| Crystal | Symmetry | Case | Method | Remark | Highest zone-center phonon [cm-1] |
|---|---|---|---|---|---|
| NbGe$_{2}$ | Fddd | - | DFT-PBEsol | without LO-TO splitting | 279 |
| In3Al2P4Sb | Imm2 | +1.6% uniaxial strain along [100] | DFT-PBEsol | without LO-TO splitting | 394 |
| InGa$_{2}$P$_{3}$ | I-4m2 | +1.2% biaxial strain in the (001) plane | PET-OMat-S (machine-learned potential) | without LO-TO splitting | 339 |
| In$_{3}$BP$_{3}$Sb | P3m1 | on the lattice of Ga3BP3Sb | PET-OMAD-S (machine-learned potential) | without LO-TO splitting | 597 |
| Zn$_{2}$ScPd$_{2}$ | C2/m | on the lattice of Mg2ScPd2 | DFT-r2SCAN | without LO-TO splitting | 183 |
| TeSe$_{2}$ | C2 | -3% uniaxial strain along [010] | HSE06+D3 | doubtful: the cell may not be fully relaxed; without LO-TO splitting | 237 |
| RhPdZnGa | F-43m | - | DFT-PBEsol | without LO-TO splitting | 202 |
| Ta2Nb2CN | Pm | - | DFT-PBEsol | without LO-TO splitting | 671 |
| AgGaSn$_{2}$ | P4/mmm | - | PET-OMat-S (machine-learned potential) | without LO-TO splitting | 122 |
| InGa$_{3}$Te$_{2}$S$_{2}$ | P3m1 | at 6 GPa | r²SCAN+D3(BJ) | without LO-TO splitting | 335 |
| Sr$_{2}$AuAs | R-3m | - | DFT-r2SCAN | without LO-TO splitting | 152 |
| K2VBr3F | Immm | on the lattice of K2VCl3F | DFT-HSE06 | without LO-TO splitting | 398 |
| Cs$_{2}$CuCl | Cmcm | on the lattice of Cs2AgCl | PET-MAD-S 1.6 (machine-learned potential) | without LO-TO splitting | 144 |
| Fe$_{3}$Ga$_{2}$Al | P4/mmm | - | PET-OMat-S (machine-learned potential) | without LO-TO splitting | 311 |
| LaHBrI | R3m | on the lattice of LaFBrI | DFT (LDA) | without LO-TO splitting | 901 |
| CsSiS$_{3}$ | P-1 | -0.75% uniaxial strain along [100] | DFT-r2SCAN | without LO-TO splitting | 560 |
| Si$_{3}$C | P-3m1 | - | PET-OMAD-S (machine-learned potential) | without LO-TO splitting | 737 |
| NaLi$_{2}$BrI$_{2}$ | I4/mmm | at 2 GPa | r²SCAN+D3(BJ) | without LO-TO splitting | 212 |
| Ba3La | P-6m2 | - | SevenNet-0 (machine-learned potential) | without LO-TO splitting | 71 |
| MgY2SnO6 | R-3 | - | r²SCAN+D3(BJ) | without LO-TO splitting | 687 |
| BaPtBiO6 | P312 | +0.5% uniaxial strain along [11-20] | DFT-r2SCAN | without LO-TO splitting | 637 |
| D019 Ni$_{3}$Sn | - | +1.6% biaxial strain in the (0001) plane, other dimensions held | DFT-PBEsol | without LO-TO splitting | 263 |
| Sn$_{4}$Ge$_{7}$Si | P3m1 | - | GFN1-xTB (tight binding) | without LO-TO splitting | 292 |
| RbIF | I4/mmm | on the lattice of CsIF | DFT-PBEsol | without LO-TO splitting | 251 |